First-principles data

r2SCAN ΔSCF on r2SCAN+rVV10 geometries gives a surface Zr atom (bonded to 6 O, and to Cl of the adsorbate; 1.4 Å below the adsorbate-free surface's top heavy atom) beside intact adsorbed SiH2Cl2 on clean monoclinic ZrO2(-111) surface (0.75 nm⁻² coverage) (remark: its lab check passed, but had no case like this; at best metastable, as a reacted form is lower; less sure for a transition metal in a compound) a Zr 3d5/2 binding energy shift relative to the substrate peak of 0.10 eV, an initial-state Zr 3d5/2 chemical shift referenced to the substrate signal of 0.08 eV and a final-state component of the Zr 3d5/2 CLS (referenced to the substrate line) of 0.02 eV.